First-principles data

Q: What does hybrid DFT (HSE06) give for MgCdZnSe$_{2}$S [P2$_{1}$]?
A: The energy relative to the C2 order is -1.550 meV/atom.

Task: estimate the DFT-PBEsol result for RuScSr2O6 [#123].
Answer: formation energy -2.5 eV/atom

Task: estimate the HSE06+D3(BJ) result for NbSn3Se7Te [P3m1].
Answer: density of states within about 0.4 eV of the Fermi level 0.385 states/eV per atom

Q: What does DFT-PBEsol give for Ni3Cd [I4/mmm] (spins ferromagnetic)?
A: The volume is 12 Å³/atom.